Computed values

the gas-phase abstraction RhCl3 + SiH3 → RhCl2 + SiH3Cl by r²SCAN-D4//ωB97X-D3(BJ) (remark: the same calculation in ωB97M-V missed its lab check on activation energies; the saddle lies below the separated products; a ground state's spin is unsure) => ΔH‡(298 K) relative to separated reactants on the doublet surface -221.4 kJ mol⁻¹
gas-phase reaction PF3 + H2O → PF2(OH) + HF by PBE0-D3(BJ) (remark: not checked against measurements; the barrier from the reactants' complex may be much higher) => single-step enthalpy barrier at 298 K from separated reactants 127.4 kJ mol⁻¹, single-step activation entropy from isolated reactants at T = 298 K, p = 1 bar -144 J/(mol K)
gas-phase reaction WBr4 + SiH4 → WHBr3 + SiH3Br by PBE0-D3(BJ) (remark: not checked against measurements; oxidative addition wasn't searched) => single-step enthalpy barrier at 298 K from separated reactants 61.0 kJ mol⁻¹, single-step activation entropy from isolated reactants at T = 298 K, p = 1 bar -135 J/(mol K)
gas-phase reaction Hf(CH3O)(MeCp)2(CH3) → Hf(cyclo[C(CH2)CHCHCHCH])(MeCp)(CH3) + CH3OH by r²SCAN-D4//PBE0-D3(BJ) (remark: the same calculation in ωB97M-V missed its lab check on main-group barriers; the saddle lies below the separated products) => ΔH‡(298 K), single step 187.5 kJ mol⁻¹
gas-phase reaction Ru(MeCp)(dmpd) + NH3 → Ru(MeCp)(NH2) + Hdmpd, dmpd: 2,4-dimethylpentadienyl by r²SCAN-D4//PBE0-D3(BJ) (remark: not checked against measurements; the saddle lies below the separated products; the barrier from the reactants' complex may be much higher) => single-step enthalpy barrier at 298 K from separated reactants 66.9 kJ mol⁻¹
gas-phase reaction Sc(Me-amd)3 → Sc(CH3NC(CH3)NCH2)(Me-amd) + HMe-amd, HMe-amd: N,N'-dimethylacetamidine, Me-amd: N,N'-dimethylacetamidinate by ωB97M(2)//PBE0-D3(BJ) (remark: the same calculation in ωB97M-V missed its lab check on main-group barriers; the saddle lies below the separated products; a bond opens before this saddle, over an unknown barrier) => ΔH‡(298 K), single step 212.9 kJ mol⁻¹
homogeneous gas reaction in which ZrCl4 and Si2H6 swap ligands to yield ZrHCl3 and SiH3SiH2Cl by ωB97M-V//ωB97X-D3(BJ) (remark: not checked against measurements) => ΔH‡(298 K) relative to separated reactants on the singlet surface 108.9 kJ mol⁻¹
gas-phase reaction InH2(OMe) → InH3 + HCHO by ωB97M-V//PBE0-D3(BJ) (remark: not checked against measurements) => one-step activation enthalpy at 298 K 120.9 kJ mol⁻¹, Gibbs free energy of activation at 298 K and 1 bar (one step) 124 kJ mol⁻¹, Gibbs free energy of activation at 500 K and 1 bar (one step) 125 kJ mol⁻¹, Gibbs free energy of activation at 700 K and 1 bar (one step) 126 kJ mol⁻¹
gas-phase reaction HfCl4 + cyclo[NHSiH2NHSiH2] → Hf(cyclo[NSiH2NHSiH2])Cl3 + HCl, second reactant: a molecular model of a silazane ring of two Si; surface modeled: silicon nitride by ωB97M-V//ωB97X-D3(BJ) (remark: not checked against measurements; the saddle lies below the separated products; a structure keeps a stray imaginary mode) => ΔH‡(298 K) relative to separated reactants on the singlet surface 43.2 kJ mol⁻¹
homogeneous gas reaction in which SiH(CH3)3 and Si2H6 swap ligands to yield SiH2(CH3)2 and CH3SiH2SiH3 by CCSD(T)//ωB97X-D3(BJ) (remark: not checked against measurements) => ΔH‡(298 K) relative to separated reactants on the singlet surface 299.5 kJ mol⁻¹
the gas-phase reaction SiMe3(NiPr2) → SiHMe3 + iPrN=CMe2 by PBE0-D3(BJ) (remark: not checked against measurements) => one-step activation enthalpy at 298 K 313.8 kJ mol⁻¹, ΔS‡ (298 K, 1 bar), one step -12 J/(mol K)
gas-phase reaction TaF4(NEtMe) → TaF4(NHMe) + C2H4 by CCSD(T)//PBE0-D3(BJ) (remark: not checked against measurements) => one-step activation enthalpy at 298 K 292.6 kJ mol⁻¹
the gas-phase abstraction HfF4 + SiH3 → HfF3 + SiH3F by PBE0-D3(BJ)//ωB97X-D3(BJ) (remark: the same calculation in ωB97M-V missed its lab check on activation energies; the saddle lies below the separated products; strong spin-orbit coupling is left out) => ΔH‡(298 K) relative to separated reactants on the doublet surface 33.6 kJ mol⁻¹
gas-phase reaction BiH2(NMe2) → BiH + HNMe2 by ωB97M-V//PBE0-D3(BJ) (remark: not checked against measurements; the products need a change of spin) => one-step activation enthalpy at 298 K 139.4 kJ mol⁻¹, Gibbs free energy of activation at 298 K and 1 bar (one step) 140 kJ mol⁻¹, Gibbs free energy of activation at 500 K and 1 bar (one step) 141 kJ mol⁻¹, Gibbs free energy of activation at 700 K and 1 bar (one step) 142 kJ mol⁻¹
gas-phase reaction Al(CH3CH(CH3)O)(CH3)2 + cyclo[NHSiH2NHSiH2] → Al(NHSiH2NHSiH2CH3)(CH3CH(CH3)O)(CH3), second reactant: a molecular model of a silazane ring of two Si; surface modeled: silicon nitride by PBE0-D3(BJ)//ωB97X-D3(BJ) (remark: not checked against measurements; a structure keeps a stray imaginary mode) => ΔH‡(298 K) relative to separated reactants on the singlet surface -36.7 kJ mol⁻¹
gas-phase silylation Sc(MeCp)3 + SiH4 → Sc(MeCp)2(SiH3) + MeCpH, MeCpH: 1-methylcyclopentadiene by PBE0-D3(BJ)//ωB97X-D3(BJ) (remark: not checked against measurements; the saddle lies below the separated products) => ΔH‡(298 K) relative to separated reactants on the singlet surface 68.2 kJ mol⁻¹